Bi6Te3S5 [Cm] was studied in N12 (remark: doubtful: it includes the strain energy of another functional's geometry), where its ΔH_mix relative to Bi3Te4 (R-3m) and Bi3S4 (R-3m) equals 9.143 meV atom⁻¹.

Within PBEsol, intermetallic BaIn2Ir4Sn4(001) surface [I-42m] (9.6 Å film) is found to have a surface formation energy of 1.37 J/m².

The point defect Si_Al in zirconium niobium aluminum carbide ZrNbAlC [P-3m1] (1 in 8) was studied in r²SCAN, where its unit-cell parameter a equals 3.214 Å, its lattice parameter c equals 14.11 Å, its average distance from the dopant site to its 12 nearest neighbors equals 3.056 Å and its relative variation of the volume per atom equals -0.799 %.

The (100) surface of HfTi2Ga2 [P4/mbm] (7.2 Å film) was studied in r²SCAN, where its workfunction equals 4.02 eV.

A 2D sheet of rhodium gallium selenide RhGaSe3 [P21/m] (1 layer) was studied in rVV10, where its E_form equals -0.35 eV atom⁻¹.

Within PBEsol, intermetallic RhPt2Cu2Ni3 [C2/m] is found to have an atomic volume of 12.3 A^3/atom.

Within HSE06, intermetallic BaSr2In3(110) surface [P4/mmm] (8.6 Å film) is found to have a workfunction of 3.13 eV.

Within HSE06, Ba3GeO [I4/mcm] is found to have an E_form of -1.40 eV atom⁻¹.

Within DSH, the point defect Cl_O (next to 2 Sc) in lanthanum scandium oxide La3ScO6 [Amm2] (1 in 18) is found to have a total spin moment m_s of the cell of 1 Bohr magnetons and a largest on-site spin moment of 0.142 Bohr magnetons.

Within PBEsol, the (001) surface of IrAsTe [P213] (12.3 Å film) is found to have a computed VBM–CBM gap of 0.30 eV.

Bi substituting for W in delta-WN [P-6m2] (1 in 18) was studied in AM05 (remark: doubtful: it includes the strain energy of another functional's geometry), where its substitution energy equals 4.35 eV.

Within HSE06, the point defect Au_Cd (site 2 of 3) in ordered Mg0.125Cd0.875O [P3m1] (1 in 21) (remark: doubtful: it includes the strain energy of another functional's geometry) is found to have a substitution energy of 3.64 eV.

Within PBEsol, Mg2Zn2Sn3HgTe8 [C2] is found to have an atomic volume of 36.0 A^3/atom.

Si substituting for Sn (11-fold site) in Sc2Rh3Sn2 [R3m] (1 in 8) was studied in PBEsol, where its electronic DOS in a window of about ±0.4 eV centered on the Fermi energy equals 0.443 states/eV per atom.

Within r2SCAN+rVV10, the point defect N_i[0] in magnesium hafnium titanium nitride Mg3HfTi2N6 [C2/m] (48-atom cell, from the pure elements) (remark: doubtful: it includes the strain energy of another functional's geometry) is found to have a formation energy E_f of 3.58 eV.

Within r2SCAN+SOC, ZrPo(10-10) surface [P63/mmc] (16.3 Å film) is found to have an electronic DOS in a window of about ±0.2 eV centered on the Fermi energy of 0.594 states/eV per atom.